DFT results

According to r2SCAN meta-GGA, RbAg2Be2F7 in R32 has a d_NN(Be–F) of 1.53 angstrom, a d_NN(Ag–F) of 2.46 angstrom and a d_NN(Rb–F) of 2.77 angstrom.